{"compound": "isolated Mn⁰–Rh⁰ atom pair", "system": "lowest-energy electronic solution found, vs. two non-interacting atoms", "method": "scalar-relativistic LDA", "remark": "not checked against measurements", "E_int at R = 0.6 Å [eV]": 988.9, "E_int at R = 0.7 Å [eV]": 533.9, "E_int at R = 0.8 Å [eV]": 299.6, "E_int at R = 0.9 Å [eV]": 174.1, "E_int at R = 1 Å [eV]": 102.7, "E_int at R = 1.1 Å [eV]": 59.78}
{"compound": "isolated Al⁰–Se⁰ atom pair", "system": "lowest-energy electronic solution found, vs. two non-interacting atoms", "method": "scalar-relativistic MP2", "remark": "not checked against measurements", "E_int at R = 0.2 Å [eV]": 8429.5, "E_int at R = 0.25 Å [eV]": 5281.0, "E_int at R = 0.3 Å [eV]": 3448.3, "E_int at R = 0.35 Å [eV]": 2333.9, "E_int at R = 0.4 Å [eV]": 1642.1, "E_int at R = 0.45 Å [eV]": 1198.5}
{"compound": "isolated Ag⁰–Pt⁰ atom pair", "system": "lowest-energy electronic solution found, vs. two non-interacting atoms", "method": "scalar-relativistic Hartree-Fock", "remark": "not checked against measurements; lacks spin-orbit coupling, which matters here", "E_int at R = 1.8 Å [eV]": 9.160, "E_int at R = 2 Å [eV]": 3.329, "E_int at R = 2.2 Å [eV]": 0.680, "E_int at R = 2.4 Å [eV]": -0.410}
{"compound": "isolated Xe⁰–Re⁰ atom pair", "system": "lowest-energy electronic solution found, vs. two non-interacting atoms", "method": "scalar-relativistic MP2", "remark": "not checked against measurements; lacks spin-orbit coupling, which matters here", "E_int at R = 2 Å [eV]": 7.053, "E_int at R = 2.2 Å [eV]": 3.607, "E_int at R = 2.4 Å [eV]": 1.981, "E_int at R = 2.6 Å [eV]": 1.185, "E_int at R = 2.8 Å [eV]": 0.724, "E_int at R = 3 Å [eV]": 0.431}
{"compound": "isolated Sr⁰–Bi⁰ atom pair", "system": "lowest-energy electronic solution found, vs. two non-interacting atoms", "method": "scalar-relativistic PBE0", "remark": "not checked against measurements", "E_int at R = 0.35 Å [eV]": 10668.1, "E_int at R = 0.4 Å [eV]": 7363.1, "E_int at R = 0.45 Å [eV]": 5168.8, "E_int at R = 0.5 Å [eV]": 3701.8, "E_int at R = 0.6 Å [eV]": 2044.5, "E_int at R = 0.7 Å [eV]": 1210.3}
{"compound": "free pair of neutral palladium atoms", "system": "lowest-energy electronic solution found, vs. two non-interacting atoms", "method": "scalar-relativistic Hartree-Fock", "remark": "not checked against measurements", "E_int at R = 1.4 Å [eV]": 38.42, "E_int at R = 1.5 Å [eV]": 25.04, "E_int at R = 1.6 Å [eV]": 16.42, "E_int at R = 1.8 Å [eV]": 7.075, "E_int at R = 2 Å [eV]": 2.798, "E_int at R = 2.2 Å [eV]": 0.863}
{"compound": "isolated Ne⁰–Ta⁰ atom pair", "system": "lowest-energy electronic solution found, vs. two non-interacting atoms", "method": "scalar-relativistic LDA", "remark": "not checked against measurements; lacks spin-orbit coupling, which matters here", "E_int at R = 1.4 Å [eV]": 12.05, "E_int at R = 1.5 Å [eV]": 7.481, "E_int at R = 1.6 Å [eV]": 4.668, "E_int at R = 1.8 Å [eV]": 1.774, "E_int at R = 2 Å [eV]": 0.658, "E_int at R = 2.2 Å [eV]": 0.260}
{"compound": "isolated He⁰–Tc⁰ atom pair", "system": "lowest-energy electronic solution found, vs. two non-interacting atoms", "method": "scalar-relativistic r2SCAN", "remark": "not checked against measurements; r2SCAN's free Tc atom has a configuration that isn't the lowest in CCSD(T)", "E_int at R = 1.2 Å [eV]": 6.810, "E_int at R = 1.3 Å [eV]": 4.455, "E_int at R = 1.4 Å [eV]": 3.078, "E_int at R = 1.5 Å [eV]": 2.310, "E_int at R = 1.6 Å [eV]": 1.743, "E_int at R = 1.8 Å [eV]": 0.943}